Computed values

Compound  Space group  Functional  Colour CIELAB (L*)  Colour CIELAB (a*)  Colour CIELAB (b*)  Colour CIELAB (C*)
CrFe3 intermetallic  Immm, #71  r2SCAN meta-GGA  79  2  -1  2
Sr2Ga2Al3  C2/m  r2SCAN meta-GGA  78  0.00  -2  2